compound	symmetry	case	theory	remark	result	experimental value
rhombohedral MnTiCl6 (manganese titanium chloride)	#148	-	DFT-PBEsol	-	formation energy -1.36 eV atom⁻¹	-
Cu2HPS4	P1	-	DFT (LDA)	doubtful	effective mass of electrons 0.50 mₑ	-
Ag2CdSiS2Se2	C2	+0.8% biaxial strain in the (001) plane	DFT-HSE06	-	calculated Eg (direct) 1.905 eV; median optical excitation energy 6.510 eV	-
rhombohedral intermetallic PtAl	#166	-	DFT-r2SCAN	-	cell volume per atom 14.8 Å3/atom	-
orthorhombic LiCoCl3 (lithium cobalt chloride)	#36	no spin	r2SCAN+D3(BJ)	-	energy relative to the ferromagnetically initialized state 2124 meV per Co atom	-
tetragonal NbVO5 (niobium vanadium oxide)	#129	-	PET-MAD-S 1.6 (machine-learned potential)	-	Voigt–Reuss–Hill shear modulus 44.71 GPa; VRH Young's modulus 112.0 GPa; C11 226.5 GPa; C12 47.85 GPa; C13 47.86 GPa; C33 63.72 GPa	-
tetragonal intermetallic MoPt7	#139	-	DFT-r2SCAN	-	cell length a 3.937 angstrom; cell parameter along the c axis 15.80 angstrom; D_calc 19.81 g/cm^3; average nearest-neighbor distance 2.751 angstrom	-
Nb2AuC	P63/mmc	+2% biaxial strain in the (11-20) plane	PBEsol+DMFT	-	max. long-lived d moment (PM state) 0.056 μB; largest instantaneous d-shell magnetic moment 1.697 μB; quasiparticle mass renormalisation 1.077	-
rhombohedral LiScPb2O6 (lithium scandium lead oxide)	#146	-	SevenNet-0+D3(BJ) (machine-learned potential)	-	cell volume per atom 12.6 Å3/atom	-
monoclinic intermetallic Ag2CuAu9	#12	+0.75% biaxial strain in the (100) plane	DFT-HSE06	-	cell volume per atom 17.3 Å3/atom	-
cubic Al4Rh4Ir4In3Cd	#215	-	DFT (LDA)	-	mean density of states in a window of roughly ±0.4 eV centred on EF 0.357 states/eV per atom	-
NbC	Fm-3m	on the lattice of HfC	DFT-r2SCAN	-	bulk modulus 214 GPa	unstrained NbC (NaCl type, Fm-3m): bulk modulus 311 GPa
double perovskite MoFePb2O6	-	on the lattice of Ba2FeMoO6	DFT-HSE06	doubtful	magnetic moment per atom 0.40 Bohr magnetons per atom	-
orthorhombic AlIn4P4Sb	#44	-	CHGNet 0.3.0 (machine-learned potential)	-	cell volume per atom 26.6 Å3/atom	-
triclinic C8H10ClNO	#2	-	evGW@r2SCAN	-	calculated electronic band gap 6.23 eV	-
hexagonal Hf4MoN3 (hafnium molybdenum nitride)	#194	-	DFT-r2SCAN	-	D_calc 13.13 g/cm^3; average nearest-neighbor distance 2.329 angstrom; cell length a 3.176 angstrom; cell parameter along the c axis 24.68 angstrom; first-shell ⟨d⟩ at the Hf site 2.262 angstrom	-